DFT (r2SCAN) gives SrK₂P₂O₆ (C2/m) a one-dimensional rms displacement of K atoms at 298 K of 0.131 Å, a one-dimensional rms displacement of Sr atoms at 298 K of 0.085 Å, a one-dimensional rms displacement of P atoms at 298 K of 0.082 Å and a one-dimensional rms displacement of O atoms at 298 K of 0.124 Å.
DFT (r2SCAN) gives pyrochlore cadmium osmate a one-dimensional rms displacement of Cd atoms at 298 K of 0.089 Å, a one-dimensional rms displacement of Os atoms at 298 K of 0.051 Å and a one-dimensional rms displacement of O atoms at 298 K of 0.087 Å.
r²SCAN+rVV10 predicts that BiInTe2 (R3m) has a one-dimensional rms displacement of Bi atoms at 298 K of 0.118 Å, a one-dimensional rms displacement of In atoms at 298 K of 0.159 Å and a one-dimensional rms displacement of Te atoms at 298 K of 0.112 Å.
r²SCAN+U gives MoVSc₂O₆ (R3) a one-dimensional rms displacement of Sc atoms at 298 K of 0.065 Å, a one-dimensional rms displacement of V atoms at 298 K of 0.059 Å, a one-dimensional rms displacement of Mo atoms at 298 K of 0.056 Å and a one-dimensional rms displacement of O atoms at 298 K of 0.072 Å.
DFT (r2SCAN) predicts that scheelite-type potassium perruthenate has a one-dimensional rms displacement of K atoms at 298 K of 0.144 Å, a one-dimensional rms displacement of Ru atoms at 298 K of 0.126 Å and a one-dimensional rms displacement of O atoms at 298 K of 0.163 Å.
DFT (r2SCAN) predicts that Na₂Sb₂C₂O₄F₆ (C2/c) has a one-dimensional rms displacement of Na atoms at 298 K of 0.142 Å, a one-dimensional rms displacement of Sb atoms at 298 K of 0.119 Å, a one-dimensional rms displacement of C atoms at 298 K of 0.134 Å, a one-dimensional rms displacement of O atoms at 298 K of 0.160 Å and a one-dimensional rms displacement of F atoms at 298 K of 0.164 Å.
r²SCAN+rVV10 predicts that C₉H₁₄AgN₅S₃ (P6₃/m) has a one-dimensional rms displacement of Ag atoms at 298 K of 0.199 Å, a one-dimensional rms displacement of C atoms at 298 K of 0.142 Å, a one-dimensional rms displacement of N atoms at 298 K of 0.155 Å, a one-dimensional rms displacement of H atoms at 298 K of 0.208 Å and a one-dimensional rms displacement of S atoms at 298 K of 0.166 Å.
DFT (r2SCAN) gives Cr₃AlMg₂S₈ (R3̄m) a one-dimensional rms displacement of Mg atoms at 298 K of 0.091 Å, a one-dimensional rms displacement of Al atoms at 298 K of 0.087 Å, a one-dimensional rms displacement of Cr atoms at 298 K of 0.077 Å and a one-dimensional rms displacement of S atoms at 298 K of 0.083 Å.
r²SCAN+U gives iron cobaltite (Imma) a one-dimensional rms displacement of Co atoms at 298 K of 0.062 Å, a one-dimensional rms displacement of Fe atoms at 298 K of 0.066 Å and a one-dimensional rms displacement of O atoms at 298 K of 0.068 Å.
r²SCAN+rVV10 gives ordered Ga₀.₅Al₀.₅Bi (R3m) a one-dimensional rms displacement of Ga atoms at 298 K of 0.129 Å, a one-dimensional rms displacement of Al atoms at 298 K of 0.124 Å and a one-dimensional rms displacement of Bi atoms at 298 K of 0.117 Å.
r²SCAN+rVV10 predicts that IrCs₂Br₄Cl₂ (I4/mmm) has a one-dimensional rms displacement of Cs atoms at 298 K of 0.170 Å, a one-dimensional rms displacement of Ir atoms at 298 K of 0.146 Å, a one-dimensional rms displacement of Br atoms at 298 K of 0.163 Å and a one-dimensional rms displacement of Cl atoms at 298 K of 0.169 Å.
DFT (r2SCAN) gives BaCdO2 (Pnma) a one-dimensional rms displacement of Ba atoms at 298 K of 0.084 Å, a one-dimensional rms displacement of Cd atoms at 298 K of 0.085 Å and a one-dimensional rms displacement of O atoms at 298 K of 0.096 Å.